Simulation summary

Ge₂Sn in P3m1, trigonal, In_Sn center (site 2 of 2), 1 in 8 by AM05 (remark: doubtful: it includes the strain energy of another functional's geometry) → ΔE_sub 0.30 eV
NbWS₃Te in P3m1, trigonal, P_S center (site 2 of 3), 1 in 12 by PBE+D3(BJ) → ΔE_sub 1.73 eV
ordered WSe₁.₅Te₀.₅ in Cm, monoclinic, vanadium dopant on a W site (site 1 of 3), 1 in 8 by PBE (remark: doubtful: it includes the strain energy of another functional's geometry) → ΔE_sub -0.42 eV
YCI, Lu_Y center in a sheet, 1 in 8 by RPBE (remark: doubtful: it includes the strain energy of another functional's geometry) → ΔE_sub 0.24 eV
NaLi6Sc in R-3m, Zn substituting for Li (next to 4 Li, 1 Na and 3 Sc), 1 in 24 by optB86b-vdW (remark: doubtful: it includes the strain energy of another functional's geometry) → ΔE_sub -0.86 eV
bismuth selenoiodide in Pnma, orthorhombic, Sb_Bi center, 1 in 8 by LDA (remark: doubtful: it includes the strain energy of another functional's geometry) → ΔE_sub 0.27 eV
ordered WS₀.₅Se₁.₅ in P3m1, trigonal, Te_S center, 1 in 4 by PET-OMat-S+D3(BJ) (machine-learned potential) → ΔE_sub 1.31 eV
TiMoN in C2/c, monoclinic, C_N center, 1 in 10 by r²SCAN (remark: doubtful: it includes the strain energy of another functional's geometry) → ΔE_sub 1.55 eV
NaAlSi in P4/nmm, tetragonal, Ga_Si center, 1 in 8 by PET-OMat-S (machine-learned potential) → ΔE_sub 0.18 eV
M'-YTaO4 in P2/c, W substituting for Ta, 1 in 4 by PBE (remark: doubtful: it includes the strain energy of another functional's geometry) → ΔE_sub 3.65 eV
Y₃In₂Al₂GaN₈ in Cm, monoclinic, Ca_Y center (site 3 of 3), 1 in 6 by PBEsol → ΔE_sub 2.23 eV
AgCuAl₂O₄ in P6̄m2, hexagonal, H_O center (next to 3 Al and 1 Cu), 1 in 16 by SevenNet-0 (machine-learned potential) → ΔE_sub 3.99 eV